Within r²SCAN, La3Pd7Ge4 (space group C2/m) is found to have a computed band gap of 0.0 eV.